{"formula": "MoHgO₄", "sg": "C2/c, No. 15", "xc": "r2SCAN+rVV10", "frequency of the lowest Γ-point optical mode [1/cm]": 67, "highest Γ-point phonon frequency including LO–TO splitting [1/cm]": 957, "average polar-mode frequency ⟨ω⟩ [1/cm]": 126}
{"formula": "BiBr3", "sg": "R-3", "xc": "r2SCAN+rVV10", "frequency of the lowest Γ-point optical mode [1/cm]": 39, "highest Γ-point phonon frequency including LO–TO splitting [1/cm]": 186, "minimum principal static dielectric constant εs,min": 4.82}
{"formula": "LiB₃O₅", "sg": "I4̄2d, No. 122", "xc": "r2SCAN+rVV10", "frequency of the lowest Γ-point optical mode [1/cm]": 87, "highest Γ-point phonon frequency including LO–TO splitting [1/cm]": 1501}
{"formula": "ThAu₂Tl₂Te₄", "sg": "C2/m, No. 12", "xc": "r2SCAN+rVV10", "frequency of the lowest Γ-point optical mode [1/cm]": 13, "maximum vibrational wavenumber [1/cm]": 156}
{"formula": "HgGaBSe4", "sg": "I-4", "xc": "r2SCAN+rVV10", "frequency of the lowest Γ-point optical mode [1/cm]": 55, "highest Γ-point phonon frequency including LO–TO splitting [1/cm]": 601}
{"formula": "Rb2PdI2Br4", "sg": "I4/mmm", "xc": "r2SCAN+rVV10", "frequency of the lowest Γ-point optical mode [1/cm]": 32, "highest Γ-point phonon frequency including LO–TO splitting [1/cm]": 262, "average polar-mode frequency ⟨ω⟩ [1/cm]": 55}
{"formula": "PbFCl-type BiOBr", "xc": "r2SCAN+rVV10", "frequency of the lowest Γ-point optical mode [1/cm]": 62, "highest Γ-point phonon frequency including LO–TO splitting [1/cm]": 526}
{"formula": "IrLi₂N", "sg": "P6/mmm, No. 191", "xc": "r2SCAN meta-GGA", "frequency of the lowest Γ-point optical mode [1/cm]": -232, "highest Γ-point phonon frequency without LO–TO splitting [1/cm]": 956}